P4/mmm TiAl(101) on Fddd TiGe2(001) was studied in r2SCAN+rVV10, where its interfacial work of separation equals 3.60 J/m², its shortest nearest-neighbour distance across the interface equals 2.63 Å and its ΔΦ (TiAl relative to TiGe2) equals 0.133 eV.
a Cu(111) [Fm-3m]/HfTe2(0001) [P-3m1] junction was studied in r2SCAN+rVV10, where its interfacial work of separation equals 1.05 J/m², its shortest nearest-neighbour distance across the interface equals 2.54 Å and its ΔΦ (Cu relative to HfTe2) equals -0.0773 eV.
Within r2SCAN+rVV10, a RhTe(10-10) [P63/mmc]/W(110) [Im-3m] junction is found to have an interfacial work of separation of 3.67 J/m², a shortest nearest-neighbour distance across the interface of 2.58 Å and a ΔΦ (RhTe relative to W) of -0.208 eV.
Within r2SCAN+rVV10, a NaBiO3(0001) [R-3]/NaCl(100) [Fm-3m] junction is found to have an interfacial work of separation of 0.266 J/m², a shortest nearest-neighbour distance across the interface of 2.58 Å and an interface dipole (ID) of -1.13 eV.
Within r2SCAN+rVV10, a WC(11-20) [P-6m2]/Ni(111) [Fm-3m] junction is found to have an interfacial work of separation of 4.63 J/m², a shortest nearest-neighbour distance across the interface of 1.89 Å and a ΔΦ (WC relative to Ni) of -0.256 eV.
Within r2SCAN+rVV10, an As2Te3(201) [C2/m]/AlInAs2(100) [P-4m2] [zincblende (110)] junction is found to have an interfacial work of separation of 0.320 J/m², a shortest nearest-neighbour distance across the interface of 2.61 Å and an interface dipole (ID) of -0.391 eV.
Within r2SCAN+rVV10, a Li(110) [Im-3m]/FePt(100) [P4/mmm] junction, coincidence cell 4 is found to have an interfacial work of separation of 3.22 J/m², a shortest nearest-neighbour distance across the interface of 2.49 Å and a ΔΦ (Li relative to FePt) of -1.55 eV.
Within r2SCAN+rVV10, a TaSi2(0001) [P6422]/Ta(110) [Im-3m] junction, coincidence cell 3 is found to have an interfacial work of separation of 5.25 J/m², a shortest nearest-neighbour distance across the interface of 2.62 Å and a ΔΦ (TaSi2 relative to Ta) of -0.757 eV.
an Ag(110) [Fm-3m]/KCuO2(010) [Cmcm] junction was studied in r2SCAN+rVV10 (remark: this method failed a lab check: work of separation), where its interfacial work of separation equals 0.419 J/m².
Within r2SCAN+rVV10, a ZrTe5(010) [Cmcm]/MgAu(111) [Pm-3m] junction is found to have an interfacial work of separation of 0.746 J/m², a shortest nearest-neighbour distance across the interface of 2.79 Å and a ΔΦ (ZrTe5 relative to MgAu) of 0.925 eV.
Within r2SCAN+rVV10, a Ti9Se2(010) [Pbam]/YB2(10-11) [P6/mmm] junction is found to have an interfacial work of separation of 2.49 J/m², a shortest nearest-neighbour distance across the interface of 2.32 Å and a ΔΦ (Ti9Se2 relative to YB2) of 0.680 eV.
Within r2SCAN+rVV10, a Mg(0001) [P63/mmc]/PdSb2(100) [Pa-3] junction is found to have an interfacial work of separation of 1.29 J/m², a shortest nearest-neighbour distance across the interface of 2.73 Å and a ΔΦ (Mg relative to PdSb2) of -0.753 eV.
a Mg2NF(101) [I41/amd]/CaP(10-10) [P-62m] junction was studied in r2SCAN+rVV10, where its interfacial work of separation equals 1.28 J/m², its shortest nearest-neighbour distance across the interface equals 2.22 Å and its interface dipole (ID) equals -0.343 eV.
Immm Na2PtO2(010) on P31c Si3N4(10-10), fit 2 was studied in r2SCAN+rVV10, where its interfacial work of separation equals 2.13 J/m², its shortest nearest-neighbour distance across the interface equals 1.64 Å and its interface dipole (ID) equals -2.06 eV.
Within r2SCAN+rVV10, a Mo3B2(201) [P4/mbm]/Cr2AlC(10-10) [P63/mmc] junction, coincidence cell 3 is found to have an interfacial work of separation of 2.87 J/m², a shortest nearest-neighbour distance across the interface of 2.03 Å and a ΔΦ (Mo3B2 relative to Cr2AlC) of 0.298 eV.
P-3m1 Ag2F(10-10) on Fm-3m CaSe(100) was studied in r2SCAN+rVV10 (remark: this method failed a lab check: work of separation), where its interfacial work of separation equals 1.20 J/m².